Computed values

Compound & Space group & Case & Theory & Tensile surface stress averaged over directions [N/m] \\
\hline
H1 Li4 Si2(021) surface & Cmmm, orthorhombic & half a layer of Li termination above Li and Si & r2SCAN meta-GGA & 0.0 \\